DFT results

Within HSE06, AlVAs2O6 in R3 is found to have a calculated band gap of 3.12 eV.

Within r2SCAN+rVV10, Zn₂PI(010) in Pna2₁, orthorhombic is found to have a surface energy of 0.53 J/m2.

The (010) surface of manganese iron germanide (Mn₃FeGe₂) in Ibam, orthorhombic was studied in r²SCAN, where its work function equals 4.14 eV.

Within r2SCAN+U, Er3Ni2Sb3O14 in C2 (remark: 4f moments left out) is found to have a largest atomic moment of 1.71 μB, a magnetisation of 0.00 T and a lead of parallel spins over the best other order of -2 meV per magnetic atom.